Relaxed structures from a DFT study of As on Ga's site in GaP (F-43m)

They can include metastable forms and reference structures, such as a clean host or a free molecule. Learned potentials proposed many of the starting structures, and made any amorphous part.

A periodic cell (AsGa255P256), relaxed in r2SCAN:
512
Lattice="0 0 -21.8077 0 -21.8077 0 -21.8077 0 0" pbc="T T T"
Ga -19.058 -19.058 -21.802
As -0.003 -0.003 -21.805
P -17.715 -20.443 -20.443
P -12.267 -20.444 -20.445
P -6.816 -20.444 -20.445
P -1.449 -20.352 -20.358
P -20.444 -17.714 -20.443
P -14.99 -17.716 -20.444
P -9.542 -17.718 -20.445
P -4.108 -17.7 -20.443
P -17.717 -14.99 -20.444
P -12.266 -14.991 -20.444
P -6.824 -14.984 -20.443
P -1.364 -14.991 -20.444
P -20.445 -12.266 -20.445
P -14.992 -12.266 -20.444
P -9.543 -12.264 -20.444
P -4.09 -12.266 -20.445
P -17.718 -9.541 -20.445
P -12.265 -9.543 -20.444
P -6.816 -9.541 -20.445
P -1.363 -9.541 -20.445
P -20.444 -6.816 -20.445
P -14.984 -6.823 -20.443
P -9.542 -6.816 -20.445
P -4.091 -6.817 -20.444
P -17.701 -4.107 -20.443
P -12.267 -4.089 -20.445
P -6.817 -4.091 -20.444
P -1.364 -4.091 -20.445
P -20.353 -1.449 -20.358
P -14.992 -1.363 -20.444
P -9.541 -1.363 -20.445
P -4.091 -1.363 -20.445
Ga -19.054 -21.803 -19.055
Ga -21.803 -19.054 -19.055
Ga -16.351 -19.079 -19.079
Ga -10.904 -19.081 -19.081
Ga -5.456 -19.08 -19.08
Ga -19.08 -16.351 -19.079
Ga -13.628 -16.354 -19.081
Ga -8.18 -16.354 -19.081
Ga -2.728 -16.352 -19.08
Ga -16.355 -13.628 -19.081
Ga -10.904 -13.629 -19.081
Ga -5.454 -13.627 -19.081
Ga 0 -13.629 -19.081
Ga -19.082 -10.903 -19.081
Ga -13.629 -10.904 -19.081
Ga -8.179 -10.903 -19.081
Ga -2.727 -10.904 -19.081
Ga -16.354 -8.18 -19.081
Ga -10.904 -8.178 -19.081
Ga -5.453 -8.179 -19.081
Ga -0.001 -8.178 -19.081
Ga -19.08 -5.455 -19.08
Ga -13.628 -5.454 -19.081
Ga -8.18 -5.453 -19.081
Ga -2.727 -5.455 -19.081
Ga -16.352 -2.728 -19.08
Ga -10.904 -2.726 -19.081
Ga -5.455 -2.727 -19.081
Ga -0.002 -2.75 -19.058
Ga -13.629 0.001 -19.081
Ga -8.179 0 -19.081
Ga -2.75 -0.002 -19.058
P -20.443 -20.443 -17.715
P -14.99 -20.444 -17.716
P -9.541 -20.444 -17.718
P -4.106 -20.443 -17.702
P -17.718 -17.718 -17.718
P -12.266 -17.717 -17.718
P -6.818 -17.717 -17.717
P -1.365 -17.7 -17.7
P -20.444 -14.99 -17.716
P -14.992 -14.992 -17.718
P -9.542 -14.991 -17.718
P -4.091 -14.989 -17.717
P -17.718 -12.265 -17.718
P -12.267 -12.267 -17.718
P -6.816 -12.265 -17.718
P -1.364 -12.266 -17.718
P -20.445 -9.541 -17.718
P -14.992 -9.542 -17.717
P -9.541 -9.541 -17.718
P -4.09 -9.542 -17.718
P -17.717 -6.818 -17.717
P -12.266 -6.816 -17.718
P -6.816 -6.815 -17.719
P -1.364 -6.817 -17.717
P -20.443 -4.106 -17.702
P -14.99 -4.09 -17.717
P -9.542 -4.09 -17.718
P -4.089 -4.089 -17.719
P -17.7 -1.365 -17.7
P -12.267 -1.363 -17.718
P -6.817 -1.363 -17.717
P -1.364 -1.363 -17.717
Ga -19.08 -19.079 -16.352
Ga -13.628 -19.08 -16.354
Ga -8.18 -19.08 -16.354
Ga -2.728 -19.08 -16.352
Ga -16.355 -16.355 -16.355
Ga -10.904 -16.354 -16.355
Ga -5.453 -16.355 -16.355
Ga -19.081 -13.628 -16.354
Ga -13.63 -13.629 -16.355
Ga -8.179 -13.629 -16.355
Ga -2.727 -13.627 -16.354
Ga -16.355 -10.904 -16.355
Ga -10.904 -10.904 -16.355
Ga -5.453 -10.903 -16.355
Ga 0 -10.904 -16.355
Ga -19.081 -8.18 -16.354
Ga -13.63 -8.178 -16.355
Ga -8.178 -8.178 -16.355
Ga -2.727 -8.179 -16.355
Ga -16.355 -5.453 -16.355
Ga -10.904 -5.453 -16.355
Ga -5.453 -5.452 -16.355
Ga -19.08 -2.727 -16.352
Ga -13.628 -2.727 -16.354
Ga -8.18 -2.727 -16.355
Ga -2.727 -2.727 -16.353
Ga -10.904 0 -16.355
Ga 0 0.001 -16.353
Ga -0.001 -16.342 -16.342
Ga 0 -5.464 -16.344
Ga -16.343 0 -16.342
Ga -5.465 0.001 -16.344
P -17.716 -20.444 -14.99
P -12.266 -20.444 -14.992
P -6.823 -20.443 -14.985
P -1.364 -20.444 -14.992
P -20.444 -17.716 -14.99
P -14.992 -17.718 -14.992
P -9.542 -17.717 -14.992
P -4.091 -17.717 -14.99
P -17.718 -14.992 -14.992
P -12.267 -14.992 -14.992
P -6.816 -14.992 -14.992
P -1.365 -14.983 -14.984
P -20.445 -12.265 -14.992
P -14.992 -12.267 -14.992
P -9.541 -12.266 -14.992
P -4.091 -12.265 -14.992
P -17.718 -9.542 -14.992
P -12.267 -9.541 -14.992
P -6.816 -9.54 -14.992
P -1.364 -9.541 -14.992
P -20.443 -6.823 -14.985
P -14.992 -6.815 -14.992
P -9.541 -6.815 -14.992
P -4.09 -6.815 -14.993
P -17.717 -4.09 -14.99
P -12.266 -4.09 -14.992
P -6.816 -4.089 -14.993
P -1.364 -4.091 -14.991
P -20.444 -1.363 -14.992
P -14.984 -1.365 -14.984
P -9.542 -1.363 -14.992
P -4.091 -1.363 -14.991
Ga -16.355 -19.08 -13.628
Ga -10.904 -19.081 -13.629
Ga -5.454 -19.08 -13.628
Ga 0 -19.08 -13.629
Ga -19.081 -16.354 -13.628
Ga -13.63 -16.355 -13.629
Ga -8.179 -16.355 -13.629
Ga -2.727 -16.354 -13.628
Ga -16.355 -13.629 -13.629
Ga -10.904 -13.629 -13.629
Ga -5.453 -13.629 -13.63
Ga 0 -13.624 -13.625
Ga -19.081 -10.904 -13.629
Ga -13.63 -10.904 -13.629
Ga -8.179 -10.904 -13.63
Ga -2.727 -10.903 -13.629
Ga -16.355 -8.178 -13.629
Ga -10.904 -8.178 -13.63
Ga -5.453 -8.178 -13.63
Ga -0.001 -8.182 -13.625
Ga -19.081 -5.453 -13.628
Ga -13.63 -5.453 -13.63
Ga -8.178 -5.452 -13.63
Ga -2.727 -5.453 -13.628
Ga -16.354 -2.727 -13.628
Ga -10.904 -2.727 -13.629
Ga -5.453 -2.727 -13.628
Ga -0.001 -2.727 -13.629
Ga -19.081 0.001 -13.629
Ga -13.625 0.001 -13.625
Ga -8.183 0 -13.625
Ga -2.727 0 -13.629
P -20.445 -20.444 -12.267
P -14.992 -20.444 -12.266
P -9.543 -20.443 -12.265
P -4.09 -20.444 -12.267
P -17.718 -17.717 -12.265
P -12.267 -17.718 -12.267
P -6.817 -17.717 -12.266
P -1.364 -17.718 -12.267
P -20.445 -14.991 -12.266
P -14.992 -14.992 -12.267
P -9.542 -14.992 -12.267
P -4.091 -14.991 -12.266
P -17.718 -12.267 -12.267
P -12.267 -12.266 -12.267
P -6.816 -12.266 -12.267
P -1.364 -12.264 -12.265
P -20.444 -9.543 -12.265
P -14.993 -9.541 -12.267
P -9.541 -9.541 -12.267
P -4.09 -9.541 -12.267
P -17.718 -6.816 -12.266
P -12.267 -6.815 -12.267
P -6.816 -6.815 -12.267
P -1.364 -6.816 -12.266
P -20.445 -4.089 -12.267
P -14.992 -4.09 -12.266
P -9.541 -4.09 -12.267
P -4.09 -4.09 -12.266
P -17.718 -1.363 -12.267
P -12.265 -1.364 -12.265
P -6.816 -1.363 -12.266
P -1.363 -1.363 -12.267
Ga -19.082 -19.081 -10.904
Ga -13.63 -19.081 -10.904
Ga -8.179 -19.081 -10.904
Ga -2.727 -19.081 -10.904
Ga -16.355 -16.354 -10.904
Ga -10.904 -16.355 -10.904
Ga -5.454 -16.354 -10.904
Ga 0 -16.355 -10.904
Ga -19.081 -13.629 -10.904
Ga -13.63 -13.629 -10.904
Ga -8.179 -13.629 -10.904
Ga -2.727 -13.629 -10.904
Ga -16.356 -10.904 -10.904
Ga -10.904 -10.904 -10.904
Ga -5.453 -10.904 -10.904
Ga 0 -10.904 -10.904
Ga -19.081 -8.179 -10.904
Ga -13.63 -8.178 -10.904
Ga -8.179 -8.178 -10.904
Ga -2.727 -8.178 -10.904
Ga -16.355 -5.453 -10.904
Ga -10.904 -5.452 -10.904
Ga -5.453 -5.453 -10.904
Ga 0 -5.453 -10.904
Ga -19.082 -2.726 -10.904
Ga -13.629 -2.727 -10.904
Ga -8.179 -2.727 -10.904
Ga -2.727 -2.726 -10.904
Ga -16.355 0 -10.904
Ga -10.904 0 -10.904
Ga -5.453 0 -10.904
Ga 0 0 -10.904
P -17.719 -20.444 -9.541
P -12.265 -20.444 -9.543
P -6.817 -20.444 -9.542
P -1.364 -20.444 -9.541
P -20.445 -17.718 -9.541
P -14.992 -17.717 -9.542
P -9.541 -17.718 -9.541
P -4.09 -17.717 -9.542
P -17.718 -14.992 -9.542
P -12.267 -14.992 -9.541
P -6.816 -14.992 -9.541
P -1.364 -14.991 -9.542
P -20.444 -12.265 -9.543
P -14.993 -12.267 -9.541
P -9.542 -12.266 -9.541
P -4.09 -12.267 -9.541
P -17.718 -9.541 -9.541
P -12.267 -9.541 -9.541
P -6.816 -9.541 -9.541
P -1.364 -9.543 -9.544
P -20.445 -6.816 -9.542
P -14.992 -6.816 -9.541
P -9.541 -6.815 -9.541
P -4.091 -6.816 -9.542
P -17.718 -4.09 -9.542
P -12.267 -4.09 -9.541
P -6.816 -4.09 -9.542
P -1.364 -4.089 -9.542
P -20.445 -1.363 -9.541
P -14.992 -1.363 -9.542
P -9.544 -1.364 -9.544
P -4.09 -1.363 -9.542
Ga -16.355 -19.081 -8.18
Ga -10.904 -19.081 -8.179
Ga -5.454 -19.08 -8.18
Ga -0.001 -19.081 -8.179
Ga -19.081 -16.354 -8.18
Ga -13.63 -16.355 -8.178
Ga -8.179 -16.355 -8.178
Ga -2.728 -16.354 -8.18
Ga -16.356 -13.629 -8.178
Ga -10.904 -13.629 -8.178
Ga -5.453 -13.629 -8.178
Ga -0.001 -13.625 -8.182
Ga -19.081 -10.904 -8.179
Ga -13.63 -10.904 -8.178
Ga -8.179 -10.904 -8.179
Ga -2.727 -10.904 -8.179
Ga -16.355 -8.178 -8.178
Ga -10.904 -8.178 -8.179
Ga -5.453 -8.178 -8.179
Ga 0 -8.183 -8.183
Ga -19.081 -5.453 -8.18
Ga -13.63 -5.453 -8.178
Ga -8.179 -5.453 -8.179
Ga -2.727 -5.454 -8.181
Ga -16.355 -2.727 -8.18
Ga -10.904 -2.727 -8.179
Ga -5.454 -2.727 -8.181
Ga 0 -2.727 -8.179
Ga -19.081 0 -8.179
Ga -13.626 0 -8.182
Ga -8.183 0.001 -8.183
Ga -2.727 0.001 -8.179
P -20.445 -20.444 -6.816
P -14.985 -20.443 -6.823
P -9.542 -20.444 -6.816
P -4.092 -20.444 -6.818
P -17.718 -17.717 -6.817
P -12.267 -17.717 -6.816
P -6.816 -17.718 -6.816
P -1.364 -17.716 -6.818
P -20.444 -14.985 -6.823
P -14.993 -14.992 -6.816
P -9.541 -14.992 -6.816
P -4.09 -14.992 -6.816
P -17.718 -12.266 -6.816
P -12.267 -12.267 -6.816
P -6.816 -12.267 -6.816
P -1.364 -12.266 -6.816
P -20.445 -9.542 -6.816
P -14.992 -9.541 -6.816
P -9.542 -9.541 -6.816
P -4.091 -9.542 -6.816
P -17.718 -6.815 -6.816
P -12.267 -6.816 -6.816
P -6.816 -6.815 -6.816
P -1.365 -6.824 -6.824
P -20.444 -4.092 -6.818
P -14.992 -4.089 -6.816
P -9.542 -4.09 -6.816
P -4.091 -4.091 -6.818
P -17.717 -1.364 -6.818
P -12.266 -1.363 -6.816
P -6.824 -1.365 -6.824
P -1.364 -1.363 -6.817
Ga -19.081 -19.081 -5.455
Ga -13.628 -19.081 -5.453
Ga -8.18 -19.08 -5.453
Ga -2.729 -19.079 -5.457
Ga -16.356 -16.355 -5.453
Ga -10.904 -16.354 -5.453
Ga -5.453 -16.355 -5.453
Ga 0 -16.344 -5.464
Ga -19.081 -13.628 -5.453
Ga -13.63 -13.629 -5.453
Ga -8.179 -13.629 -5.453
Ga -2.728 -13.628 -5.453
Ga -16.355 -10.904 -5.453
Ga -10.904 -10.904 -5.453
Ga -5.454 -10.904 -5.453
Ga 0 -10.904 -5.453
Ga -19.081 -8.18 -5.453
Ga -13.63 -8.178 -5.453
Ga -8.179 -8.178 -5.453
Ga -2.727 -8.18 -5.454
Ga -16.355 -5.453 -5.453
Ga -10.904 -5.453 -5.453
Ga -5.453 -5.453 -5.453
Ga -0.001 -5.465 -5.466
Ga -19.08 -2.728 -5.457
Ga -13.628 -2.727 -5.453
Ga -8.181 -2.727 -5.454
Ga -2.728 -2.728 -5.456
Ga -16.344 0 -5.464
Ga -10.904 0 -5.453
Ga -5.466 0 -5.466
Ga -0.001 0 -5.455
P -17.704 -20.444 -4.104
P -12.267 -20.444 -4.09
P -6.818 -20.444 -4.092
P -1.365 -20.443 -4.093
P -20.444 -17.703 -4.104
P -14.991 -17.717 -4.09
P -9.543 -17.717 -4.09
P -4.09 -17.718 -4.09
P -17.718 -14.991 -4.09
P -12.267 -14.992 -4.09
P -6.816 -14.992 -4.09
P -1.364 -14.99 -4.092
P -20.445 -12.266 -4.09
P -14.992 -12.266 -4.09
P -9.541 -12.267 -4.09
P -4.09 -12.265 -4.09
P -17.718 -9.542 -4.09
P -12.267 -9.541 -4.09
P -6.817 -9.542 -4.091
P -1.364 -9.541 -4.09
P -20.444 -6.817 -4.092
P -14.992 -6.816 -4.09
P -9.542 -6.816 -4.091
P -4.091 -6.818 -4.091
P -17.718 -4.09 -4.09
P -12.266 -4.09 -4.09
P -6.818 -4.09 -4.091
P -1.365 -4.107 -4.108
P -20.444 -1.365 -4.093
P -14.99 -1.363 -4.092
P -9.542 -1.363 -4.09
P -4.108 -1.365 -4.108
Ga -2.753 -21.803 -2.754
Ga -21.804 -2.753 -2.754
Ga -16.354 -19.081 -2.727
Ga -10.904 -19.081 -2.727
Ga -5.456 -19.079 -2.728
Ga -0.006 -19.058 -2.749
Ga -19.081 -16.353 -2.727
Ga -13.628 -16.354 -2.727
Ga -8.18 -16.354 -2.727
Ga -2.729 -16.351 -2.728
Ga -16.355 -13.628 -2.727
Ga -10.904 -13.629 -2.727
Ga -5.454 -13.628 -2.727
Ga -0.001 -13.629 -2.727
Ga -19.082 -10.904 -2.727
Ga -13.63 -10.904 -2.727
Ga -8.179 -10.904 -2.727
Ga -2.727 -10.903 -2.727
Ga -16.355 -8.18 -2.727
Ga -10.904 -8.179 -2.727
Ga -5.454 -8.18 -2.727
Ga 0 -8.179 -2.727
Ga -19.08 -5.456 -2.728
Ga -13.628 -5.453 -2.727
Ga -8.181 -5.453 -2.727
Ga -2.728 -5.455 -2.728
Ga -16.352 -2.728 -2.728
Ga -10.904 -2.726 -2.727
Ga -5.456 -2.727 -2.728
Ga -19.059 -0.006 -2.749
Ga -13.629 0 -2.727
Ga -8.179 0.001 -2.727
P -1.45 -1.45 -1.456
P -20.364 -20.364 -1.443
P -14.992 -20.444 -1.363
P -9.542 -20.444 -1.363
P -4.093 -20.443 -1.365
P -17.704 -17.703 -1.364
P -12.267 -17.718 -1.363
P -6.818 -17.716 -1.364
P -1.365 -17.714 -1.364
P -20.445 -14.991 -1.363
P -14.985 -14.985 -1.365
P -9.542 -14.991 -1.364
P -4.092 -14.99 -1.364
P -17.718 -12.266 -1.363
P -12.265 -12.265 -1.364
P -6.817 -12.266 -1.364
P -1.364 -12.266 -1.363
P -20.445 -9.541 -1.363
P -14.992 -9.542 -1.364
P -9.544 -9.543 -1.364
P -4.09 -9.541 -1.363
P -17.716 -6.817 -1.364
P -12.266 -6.816 -1.364
P -6.824 -6.823 -1.365
P -1.364 -6.816 -1.364
P -20.443 -4.092 -1.365
P -14.99 -4.092 -1.364
P -9.541 -4.089 -1.363
P -4.107 -4.106 -1.365
P -17.715 -1.365 -1.364
P -12.267 -1.363 -1.363
P -6.816 -1.363 -1.364
Ga -13.629 -19.081 0
Ga -8.179 -19.081 -0.001
Ga -2.753 -19.054 -0.005
Ga -10.904 -16.355 0
Ga -0.001 -16.352 0
Ga -16.344 -16.344 0
Ga -5.466 -16.342 0
Ga -19.081 -13.629 0
Ga -13.626 -13.625 0
Ga -8.183 -13.625 0
Ga -2.727 -13.629 -0.001
Ga -16.355 -10.904 0
Ga -10.904 -10.904 0
Ga -5.453 -10.904 0
Ga 0 -10.904 0
Ga -19.081 -8.179 -0.001
Ga -13.625 -8.183 0
Ga -8.183 -8.183 0
Ga -2.727 -8.178 0
Ga -16.343 -5.465 0
Ga -10.904 -5.453 0
Ga -5.465 -5.464 -0.001
Ga 0 -5.454 0
Ga -19.054 -2.753 -0.005
Ga -2.751 -2.75 0.002
Ga -13.629 -2.727 -0.001
Ga -8.179 -2.727 0
Ga -16.353 0 0
Ga -10.904 0 0
Ga -5.455 0.001 0
